{"compound": "pristine MgO(100)", "system": "surface O atom (bonded to 5 Mg, and to Si of the adsorbate; 0.1 Å above the adsorbate-free surface's top heavy atom) beside intact adsorbed SiH3(NMe2), 0.71 nm⁻² coverage", "method": "r2SCAN+rVV10", "shortest O–Mg bond length [Å]": 2.19, "largest bonded O–Mg distance [Å]": 2.26, "d(O–Si_ads) [Å]": 1.72}